Computed values

Crystal	Symmetry	System	Method	ΔE_ads of undissociated H2O at the r²SCAN level [eV]
Hf2Sn intermetallic	#62	(210) face	r2SCAN meta-GGA	-0.90
SrCu2Al3	P6/mmm	(10-10) surface	r2SCAN meta-GGA	-0.73
FeNi4Pt4 intermetallic	#139	(301) face	r2SCAN meta-GGA	-0.60
titanium tantalum carbide Ti2Ta2C3	#166	(10-17) face	r2SCAN meta-GGA	-0.81
Ni15Zn4Al intermetallic	#123	(115) face	r2SCAN meta-GGA	-0.40
Sc4NiIr3 intermetallic	#139	(114) face	r2SCAN meta-GGA	-0.92
Ni5Ir4	I4/mmm	(301) surface	r2SCAN meta-GGA	-0.57
bismuth indium telluride Bi2InTe4	#166	(0001) face	r2SCAN meta-GGA	-0.09
rhombohedral Sb	R-3m	(0001) surface	r2SCAN meta-GGA	-0.12
titanium nitride Ti3N2	#167	(01-12) face	r2SCAN meta-GGA	-0.99
HfCo3Si2	C2/m	(100) surface	r2SCAN meta-GGA	-1.05
Ti7Sn4 intermetallic	#166	(02-21) face	r2SCAN meta-GGA	-1.06
hafnium tantalum carbide Hf3TaC4	#123	(110) face	r2SCAN meta-GGA	-0.76
eta-Nb3Ni2Si	-	(110) face	r2SCAN meta-GGA	-1.07
Cu8Ag	I4/mmm	(301) surface	r2SCAN meta-GGA	-0.35
hafnium telluride Hf2Te	#12	(001) face	r2SCAN meta-GGA	-0.79